At the HSE06+D3 level, monoclinic indium niobate (P2/c) shows a calculated bandgap of 4.96 eV. At the r2SCAN level, monoclinic Ag5In2Cl12 (C2/m) shows a net magnetization of 0.00 Bohr magnetons per atom. At the r2SCAN level, the (112) face of monoclinic Ag8Au3 (C2/m) shows a surface energy of 1.00 J m-2. At the r2SCAN+U level, Li4Ni3Sn(PO4)4 (Pm) (remark: the magnetic order is undecided) shows a site magnetic moment (max.) of 1.72 Bohr magnetons, a volume magnetization μ0M of 0.08 T and a lowest energy among non-FM spin configurations, referenced to FM of -6 meV per magnetic atom. According to r2SCAN, cubic MoBe (Pm-3m) has an atomic volume of 11.9 Å³ per atom. According to HSE06, monoclinic Ga2Si2O7 (C2/m) has a calculated direct gap Eg^dir of 5.74 eV. At the r2SCAN+rVV10 level, tetragonal Ti2TaCo (P4/mmm) shows an ωp,a of 4.71 eV, a plasma frequency ωp along b of 4.71 eV, an ωp (E ∥ c) of 3.00 eV and a largest principal value of the plasma frequency tensor of 4.71 eV. At the r2SCAN level, tetragonal strontium nickel tungstate shows a formation enthalpy of -2.65 eV atom⁻¹. According to r2SCAN, rhombohedral ZnAl10O16 (R3m) has a r2SCAN Boltzmann-transport lattice thermal conductivity κl along the best-conducting direction at room temperature of 22.06 W m⁻¹ K⁻¹. According to r2SCAN, orthorhombic Nd3PS2 (Immm) has an atomic volume of 24.5 Å³ per atom. According to r2SCAN+DMFT at 600 K with U = 0.5 eV, J = 0.1 eV and a fixed double counting, orthorhombic Fe3Co5 (Cmmm) (u: 0.5, j: 0.1, double counting: fixed, bands: r2scan, kelvin: 600) has a relative resistivity variation (assumed scattering rate 1/τ → 0.1/τ) of 82 %. According to r2SCANh, BaCa3Ti4O12 (P4/mmm) has a net magnetization of 0.00 Bohr magnetons per atom.